First-principles data

Within OFR2, a neutral missing titanium atom (V<sub>Ti</sub>) (site 2 of 3) in NbTi<sub>3</sub>O<sub>8</sub> (Pmm2) (supercell of 24 atoms) (remark: doubtful: a missing or small moment may come from starting with too little spin, or none) is found to have a density of states N(E) averaged over approximately E<sub>F</sub> ± 0.4 eV of 0.679 states/eV per atom.
A neutral missing rhodium atom (V<sub>Rh</sub>) (next to 2 Co and 10 Rh) in Rh<sub>7</sub>Co<sub>2</sub> (P-31m) (supercell of 27 atoms, under rhodium-rich conditions) was studied in GGA-PBEsol (remark: not the ground state), where its energy of formation equals 2.2 eV.
A (010) slab of CsKZnSn (Ama2) (12.3 Å thick) was studied in GGA-PBEsol, where its surface energy per unit area equals 0.4 J/m^2.
Within r²SCAN, a neutral missing gallium atom (V<sub>Ga</sub>) (site 1 of 4) in Ga<sub>2</sub>Al<sub>2</sub>As<sub>3</sub>Sb (Cm) (48 atoms per supercell, pure elements as reference) (remark: doubtful) is found to have an energy of formation of 3.7 eV.